MgTiN2 (P4/mmm) | r²SCAN | formation energy -1.43 eV per atom
NaBiCd4O4(BO3)2 (Pnma) | r²SCAN (remark: no self-trapped carrier was found) | electron self-trapping energy 0.00 eV